DFT results

Al on Ta's site in B-Ta2O5 [C2/c] was studied in HSE06 (remark: further charges may be stable), where its acceptor ionization energy (0/−1) equals 1.12 eV, its transition level ε(0/−1) measured down from the CBM equals 3.58 eV, its transition level ε(−1/−2) measured from the VBM equals 1.26 eV and its transition level ε(−1/−2) measured down from the CBM equals 3.44 eV.

monoclinic Mg4W2O9 [C2/c] was studied in r2SCAN+U, where its volume equals 10.7 A^3/atom.

The (10-10) surface plane of hexagonal rhodium [P63/mmc] (Rh-terminated, with 2 Rh beneath) was studied in r²SCAN, where its electron work function equals 5.04 eV. Experimentally, Rh (Fm-3m) has a work function of 4.98 eV (thermionic emission).

Within DD-RSH-CAM, a missing Sb atom in rhombohedral HgGa4Sb4Te [R3m] (Wyckoff site 3a, x = 0, y = 0, z = 0.05) (remark: further charges may be stable) is found to have a transition level ε(+1/0) measured from the VBM of 0.12 eV, a donor ionization energy (+1/0) of 0.57 eV, an acceptor ionization energy (0/−1) of 0.33 eV and a transition level ε(0/−1) measured down from the CBM of 0.36 eV.